At the optB88-vdW level, a neutral Si vacancy in fluorite-type nickel disilicide (calculated in a cell of 24 atoms) shows a density of states within about 0.4 eV of the Fermi level of 0.273 states/eV per atom.
According to PET-OMat-S (machine-learned potential), Hf2ZrTi2N5 (space group No. 166) has a formation energy of -1.77 eV/atom.
According to PBEsol, the (100) surface plane of rutile tungsten dioxide (5.0 Å thick film) has a density of states within about 0.2 eV of the Fermi level of 0.551 states/eV per atom.
Experiment gives GaSe (phase not stated) an electron affinity of 3.35 eV. At the PBEsol+D3(BJ) level, a two-dimensional crystal of β-gallium selenide (1 monolayer) shows an electron affinity of 3.58 eV.
At the PBEsol level, a (11-20) film of NaYF4 (about 8 Å thick ({110} on the underlying cubic axes), with Sc for the outermost Y) shows a theoretical smallest direct gap of 6.551 eV.
According to r2SCAN, a neutral Zr interstitial in ZrTiSi2 (space group Pmn21) (32-atom cell, from the pure elements) (remark: doubtful: it includes the strain energy of another functional's geometry) has a formation energy of 5.07 eV.
According to WC, the (111) surface plane of L12 Ni3Pd (8.4 Å thick film) (remark: doubtful: it includes the strain energy of another functional's geometry) has a surface energy of 2.22 J/m2.
At the r2SCAN level, the (100) surface plane of Zr3Ta2C5 (space group No. 166) (8.4 Å thick film) shows a density of states within about 0.2 eV of the Fermi level of 0.452 states/eV per atom.